DFT results

Within r2SCAN+SOC, cubic Pd$_{3}$Si (Pm$\bar{3}$m) (lattice parameters set to Ni$_{3}$Si values) is found to have a density of states within about 0.2 eV of the Fermi level of 0.248 states/eV per atom.
rutile vanadium dioxide (P4$_{2}$/mnm) (uniaxially strained by -1.5% along [110]) was studied in r²SCAN, where its net moment equals 0.33 μB/atom.
Within r²SCAN, orthorhombic SrCuMnGe$_{2}$ (F222) (chemically ordered, F222) (remark: not the ground state; doubtful) is found to have an energy of formation of -0.44 eV/atom.
Within HSE, ilmenite-type ZnGeO3 (R-3) is found to have a lattice constant a of 4.967 Å, a lattice constant c of 13.92 Å, a density of 6.231 g/cm³, a mean distance to the nearest neighbour of 1.895 Å, a shortest distance from O to its first shell of neighbours of 1.868 Å and a longest distance from O to its first shell of neighbours of 2.003 Å. As measured, it has a = 4.957, c = 13.86 Å (ilmenite type, high-pressure phase).
ErIrSi3 (I4mm) was studied in PET-OMat-S (machine-learned potential), where its shear modulus (Hill average) equals 49.35 GPa, its Young's modulus (Hill average) equals 131.4 GPa, its elastic constant C11 equals 170.2 GPa, its elastic constant C12 equals 104.2 GPa, its elastic constant C13 equals 97.53 GPa and its elastic constant C33 equals 239.1 GPa.
CoNi3Al2 (Pmmm) (spins parallel) was studied in GGA-PBEsol, where its volume equals 11.3 Å³/atom.
Within MACE-MPA-0 (machine-learned potential), triclinic In$_{5}$SnAsP$_{2}$Te (P1) is found to have a bulk modulus of 47 GPa.
Within MS-PBEl, Fe7InN2 (Fm-3m) (remark: doubtful: it includes the strain energy of another functional's geometry) is found to have an energy of formation of 0.07 eV/atom.
Within r²SCAN, trigonal MgZn$_{2}$O$_{3}$ (P$\bar{3}$m1) ((0001)-plane biaxial strain: +0.8%) is found to have a volume of 9.7 Å³/atom.
Within r²SCAN, Sn2SeS3 (Pmc21) is found to have a density of 4.859 g/cm³, a mean distance to the nearest neighbour of 2.413 Å, a lattice constant a of 7.394 Å, a lattice constant b of 6.214 Å, a lattice constant c of 6.138 Å and a mean distance from the Sn site to its 8 nearest neighbours of 3.071 Å.
rhombohedral MnRuCoGa (R3m) was studied in PBEsol+DMFT, where its largest lasting moment of a d shell in the paramagnet equals 3.062 μB and its largest instantaneous moment of a d shell equals 3.334 μB.
tetragonal Cs$_{2}$CdGeO$_{4}$ (I$\bar{4}$) was studied in DFT-LDA (remark: doubtful: it includes the strain energy of another functional's geometry), where its energy of formation equals -1.83 eV/atom.